{"compound": "a-SiOCN containing 11 at.% H (Si40O40N18C10H14 cell)", "system": "one NH3 molecule, at one cell's lowest site, centred 1.99 Å from the nearest atom of the undisturbed glass, closest contact N to H 1.87 Å, at rest", "method": "r2SCAN+rVV10", "remark": "the glass is a bond-switching model", "Bader charge of the molecule [e]": 0.04, "longest bond length in the molecule [Å]": 1.021, "largest displacement of an atom of the glass [Å]": 0.17, "strain energy of the glass [eV]": 0.06}